First-principles data

PBEsol (partly with r2SCAN force constants) + T-matrix and Boltzmann transport run on 4H-SiC, arsenic replacing carbon, 4H, hexagonal carbon site, +1 charge state, electron-phonon scattering neglected, isotropic average (remark: the same calculation in r2SCAN missed its lab check on dopants that give free carriers; the defect's scattering is probably a little low) finished: lattice contribution to the thermal conductivity at 300 K with 1 × 10¹⁷ defects per cm³ = 422 W/mK, phononic thermal conductivity at 300 K with 1 × 10¹⁸ defects per cubic centimeter = 400 W/mK, κ_lat(300 K) at a defect concentration of 1×10¹⁹ cm⁻³ = 315 W/mK, lattice thermal conductivity κL (300 K, 1e20 defects/cm³) = 174 W/mK